Crystal, Symmetry, System, Theory, Remark, Result
In7P2As2Sb3, R3m, +1.2% uniaxial strain along [0001], PBEsol, -, lowest optical phonon at the zone centre (negative if imaginary) 21.67 cm⁻¹
Be3Cd3Se5Te, P3m1, -, PET-MAD-S 1.6 (machine-learned potential), -, lowest optical phonon at the zone centre (negative if imaginary) 24.07 cm⁻¹
BaBrTe, Immm, -, optPBE-vdW, -, lowest optical phonon at the zone centre (negative if imaginary) 12.02 cm⁻¹
MnCo2In, Fm-3m, -, HSEsol, doubtful, lowest optical phonon at the zone centre (negative if imaginary) 178.0 cm⁻¹
BrF6K, R-3, -, PBEsol, -, lowest optical phonon at the zone centre (negative if imaginary) 40.21 cm⁻¹; mean electronic relative permittivity 2.407; long-wavelength refractive index (mean over directions) 1.551; birefringence (extraordinary less ordinary index) 0.037
Al2Cl2SSe, P-1, -, r2SCAN+D3(BJ), -, lowest optical phonon at the zone centre (negative if imaginary) 58.44 cm⁻¹
Cu2Ga2SSe3, C2, at 4 GPa, PET-OMat-S+D3(BJ) (machine-learned potential), -, lowest optical phonon at the zone centre (negative if imaginary) 44.67 cm⁻¹
L12 Au3Ni, -, -, MACE-MPA-0 (machine-learned potential), -, lowest optical phonon at the zone centre (negative if imaginary) 76.74 cm⁻¹
In2AlN3, P3m1, -3% biaxial strain in the (0001) plane, PBEsol, -, lowest optical phonon at the zone centre (negative if imaginary) 62.37 cm⁻¹; mean lattice thermal conductivity at 300 K 67.31 W/(m K); lattice thermal conductivity across the c axis at 300 K 78.02 W/(m K); lattice thermal conductivity along the c axis at 300 K 45.88 W/(m K); mean lattice thermal conductivity at 300 K with a single isotope of each element 67.75 W/(m K)
Au2CuFrSe2, C2/m, -2% uniaxial deformation along [010], PBEsol, -, lowest optical phonon at the zone centre (negative if imaginary) 34.58 cm⁻¹; mean electronic relative permittivity 6.478; long-wavelength refractive index (mean over directions) 2.545
Be2Cd3STe4, Imm2, -, r2SCAN, -, lowest optical phonon at the zone centre (negative if imaginary) 31.45 cm⁻¹; mean electronic relative permittivity 7.207; long-wavelength refractive index (mean over directions) 2.685
CsHO, Cmc2_1, -1.5% isotropic strain within the (001) plane, r2SCAN+D3(BJ), -, lowest optical phonon at the zone centre (negative if imaginary) 60.78 cm⁻¹; mean electronic relative permittivity 2.836; long-wavelength refractive index (mean over directions) 1.684
As2Ga5P2Sb, R3m, "+1% biaxial strain in (10-10), no Poisson relaxation", r2SCAN, -, lowest optical phonon at the zone centre (negative if imaginary) 41.81 cm⁻¹
GaOPSr, P3m1, -, PET-MAD-S 1.6 (machine-learned potential), -, lowest optical phonon at the zone centre (negative if imaginary) 109.1 cm⁻¹; mean lattice thermal conductivity at 300 K 9.858 W/(m K); lattice thermal conductivity across the c axis at 300 K 10.55 W/(m K); lattice thermal conductivity along the c axis at 300 K 8.465 W/(m K); mean lattice thermal conductivity at 300 K with a single isotope of each element 9.969 W/(m K)
CoAuBi3, P21/m, +1% biaxial strain in the (001) plane, r2SCAN, -, lowest optical phonon at the zone centre (negative if imaginary) 27.29 cm⁻¹
K2Rb2SSe, Pmn2_1, -1% isotropic strain within the (010) plane, r2SCAN, -, lowest optical phonon at the zone centre (negative if imaginary) 49.19 cm⁻¹; mean electronic relative permittivity 3.331; long-wavelength refractive index (mean over directions) 1.825
AsS2, C2/m, with the lattice vectors of SbS2, PET-OMat-S+D3(BJ) (machine-learned potential), -, lowest optical phonon at the zone centre (negative if imaginary) -143.2 cm⁻¹
AlCuSe2, P4_2/m, +2.25% isotropic strain within the (001) plane, PBEsol, doubtful: two programs disagree under PBEsol, lowest optical phonon at the zone centre (negative if imaginary) 41.27 cm⁻¹
AlAs2In2Sb, Cm, -, r2SCAN, -, lowest optical phonon at the zone centre (negative if imaginary) 49.32 cm⁻¹; mean lattice thermal conductivity at 300 K 13.81 W/(m K); mean lattice thermal conductivity at 300 K with a single isotope of each element 13.87 W/(m K)
Al2Hf6Pt, P-62m, at 2 GPa, PET-MAD-S 1.6 (machine-learned potential), -, lowest optical phonon at the zone centre (negative if imaginary) 81.25 cm⁻¹
B19 PdTi, -, +1.2% isotropic strain within the (100) plane, r2SCAN, -, lowest optical phonon at the zone centre (negative if imaginary) 75.32 cm⁻¹
AsPdY, P6_3mc, -, PBEsol, -, lowest optical phonon at the zone centre (negative if imaginary) 85.35 cm⁻¹
InGa3Sb4, R3m, -, PET-OMat-S (machine-learned potential), -, lowest optical phonon at the zone centre (negative if imaginary) 29.17 cm⁻¹
C2GeSi, P-4m2, -, r2SCAN, -, lowest optical phonon at the zone centre (negative if imaginary) 296.3 cm⁻¹; mean lattice thermal conductivity at 300 K 234.2 W/(m K); lattice thermal conductivity across the c axis at 300 K 253.9 W/(m K); lattice thermal conductivity along the c axis at 300 K 194.9 W/(m K); mean lattice thermal conductivity at 300 K with a single isotope of each element 357.5 W/(m K)
HfTe2, P6_3mc, -, LDA, -, lowest optical phonon at the zone centre (negative if imaginary) 19.31 cm⁻¹
D022 Ni3V, -, -, AM05, -, lowest optical phonon at the zone centre (negative if imaginary) 230.7 cm⁻¹
MgRh2W, P4/mmm, +3% isotropic strain within the (100) plane, PET-OMAD-S (machine-learned potential), -, lowest optical phonon at the zone centre (negative if imaginary) 123.7 cm⁻¹
AsCd2Li2P, R3m, -, PBEsol, -, lowest optical phonon at the zone centre (negative if imaginary) 58.63 cm⁻¹; mean lattice thermal conductivity at 300 K 4.134 W/(m K); lattice thermal conductivity across the c axis at 300 K 4.169 W/(m K); lattice thermal conductivity along the c axis at 300 K 4.063 W/(m K); mean lattice thermal conductivity at 300 K with a single isotope of each element 4.202 W/(m K)
Hf3Au2, I4/mmm, -, WC, -, lowest optical phonon at the zone centre (negative if imaginary) 85.55 cm⁻¹
Hf2TiRu3Fe3Pb3, Imm2, -, r2SCAN, -, lowest optical phonon at the zone centre (negative if imaginary) 87.99 cm⁻¹
CrB-type BNb, -, "+1.6% biaxial strain in (001), no Poisson relaxation", PBEsol, -, lowest optical phonon at the zone centre (negative if imaginary) 213.7 cm⁻¹
CsSTeY, R3m, -, PET-MAD-S 1.6 (machine-learned potential), -, lowest optical phonon at the zone centre (negative if imaginary) 58.62 cm⁻¹